Calculated properties

Task: estimate the PBEsol result for NiAs-type AlP (P63/mmc) (+1% biaxial strain in the (0001) plane).
Answer: lowest optical phonon frequency at Γ (imaginary shown as negative) 180.9 1/cm

Task: estimate the PET-OMat-S (machine-learned potential) result for tetragonal ordered Cs0.5Na0.5SnCl3 (P4/mmm).
Answer: lowest optical phonon frequency at Γ (imaginary shown as negative) -89.83 1/cm

Task: estimate the rev-vdW-DF2 result for 1T-HfS2 (P-3m1).
Answer: lowest optical phonon frequency at Γ (imaginary shown as negative) 153.7 1/cm

Task: estimate the PET-OMAD-S (machine-learned potential) result for rhombohedral ordered ZnS0.5Te0.5 (R3m) (-0.8% (0001) biaxial strain).
Answer: lowest optical phonon frequency at Γ (imaginary shown as negative) 50.19 1/cm

Task: estimate the PET-MAD-S 1.6 (machine-learned potential) result for tetragonal Pb3C2Ge (I-4m2).
Answer: lowest optical phonon frequency at Γ (imaginary shown as negative) 28.85 1/cm

Task: estimate the MACE-MPA-0 (machine-learned potential) result for hexagonal Ti3Co3SnSi2 (P-62m).
Answer: lowest optical phonon frequency at Γ (imaginary shown as negative) 105.8 1/cm

Q: What does optB88-vdW give for chalcopyrite CdSnAs2 (I-42d)?
A: The lowest optical phonon frequency at Γ (imaginary shown as negative) is 40.83 1/cm.

Task: estimate the PET-OMat-S (machine-learned potential) result for trigonal B2NP (P3m1) (+1% uniaxial deformation along [0001]).
Answer: lowest optical phonon frequency at Γ (imaginary shown as negative) 263.6 1/cm